Computed values

Formula & Symmetry & Case & Functional & Remark & Critical defect concentration for a 10% drop in κL at 300 K [per cm³] & Critical defect concentration for a 50% drop in κL at 300 K [per cm³] \\
\hline
bixbyite In2O3 & Ia-3 & W on In's site, C2-symmetric In site, charge +3, no free-carrier scattering & r2SCAN + T-matrix and Boltzmann transport & this method missed its lab check on dopants that give free carriers; the defect's scattering is probably a little low & 3.6e+19 & 7.3e+20 \\
C & Fd-3m & Mg on C's site, charge -2, no free-carrier scattering & PBEsol (partly with r2SCAN force constants) + T-matrix and Boltzmann transport & the same calculation in r2SCAN missed its lab check on dopants that give free carriers; from a small supercell, whose images affect the defect strongly & 1.6e+18 & 2.5e+19 \\